Computed values

In3AgPdNiGd3 [P-6, no. 174]; r²SCAN; magnetisation μ_0M: 1.32 T; electron spin polarisation at ε_F: -20 %
Cd2RhO4 [Pbam]; r²SCAN; magnetisation μ_0M: 0.14 T; electron spin polarisation at ε_F: -100 %
CoPd12Zn3 [P4/mmm]; r²SCAN; magnetisation μ_0M: 0.17 T; electron spin polarisation at ε_F: -22 %
Cr2RhPuO8 [Cmmm]; r2SCAN+U; magnetisation μ_0M: 0.62 T
Np2CeK3Se6 [C2/m, no. 12]; r2SCAN+rVV10; magnetisation μ_0M: 0.29 T
Mo5VCu6AgO24 [P1, no. 1]; r2SCAN+U; magnetisation μ_0M: 0.045 T
Co2NaTeO6 [R3, no. 146]; r2SCAN+U; magnetisation μ_0M: 0.32 T
YCe3Tl4S8 [R-3m, no. 166]; r2SCAN+rVV10; magnetisation μ_0M: 0.079 T
RbCuCrTeSeS [P21/m]; r²SCAN; magnetisation μ_0M: 0.20 T; electron spin polarisation at ε_F: 38 %
Ga2La5As [I4/mcm, no. 140]; r²SCAN; magnetisation μ_0M: 0.024 T; electron spin polarisation at ε_F: 13 %
Ir2RhFe [I4/mmm, no. 139]; r²SCAN; magnetisation μ_0M: 0.75 T; electron spin polarisation at ε_F: -16 %
Pt2Ir2Co3 [C2/m, no. 12]; r²SCAN; magnetisation μ_0M: 0.92 T; electron spin polarisation at ε_F: -29 %
C6H16Cu2F4N2O6P2 [P2_1/c, no. 14]; r2SCAN+rVV10; magnetisation μ_0M: 0.067 T
Cu2AgCl6 [P-1, no. 2]; r2SCAN+U+rVV10; magnetisation μ_0M: 0.18 T
TcAg3Br2Cl6 [C2/m, no. 12]; r2SCAN+rVV10; magnetisation μ_0M: 0.081 T; electron spin polarisation at ε_F: 94 %
KPb2NpBr8 [P2/m]; r2SCAN+U; magnetisation μ_0M: 0.10 T